Computed values

Q: What does RPBE on rescaled r2SCAN geometries give for a free-standing 0.47 nm diameter [100] nanowire of TiSi2 [Fddd] (with a the shortest axis and c the longest, 6 atoms per repeat, as Ti2Si4, in a competing spin state with moments of up to 0.68 μB that sum to 0.81 μB) (remark: not checked against measurements; partly reconstructed from the ideal cut; another spin state competes; very sensitive to the Fermi level)?
A: The ballistic conductance per unit cross-sectional area along the wire at 300 K is 0.570 ×10¹⁵ S/m².

Task: estimate the DFT (r2SCAN) result for an unsupported Ø 1 nm nanowire with [010] axial orientation, made of nickel monosilicide [Pnma, no. 62] (22 atoms/cell, cell formula Ni11Si11, competing magnetic solution, m_max = 0.1 μ_B, Σm_i = 0.44 μ_B) (remark: not checked against measurements; another spin state competes).
Answer: ballistic conductance per unit cross-sectional area along the wire at 300 K 0.536 ×10¹⁵ S/m²